individual cobalt atom adsorbed on the (111) surface of gold under an equibiaxial compressive strain of 1.5% by r²SCAN+rVV10 => distance to the nearest Au atom (at its lowest site) 2.51 Å, height above the clean surface's outermost atom (at its lowest site) 1.83 Å, Bader charge (at its lowest site) 0.50 e, magnitude of its Hirshfeld spin moment (at its lowest site) 2.18 μB, energy in the hcp hollow less that in the fcc hollow 0.019 eV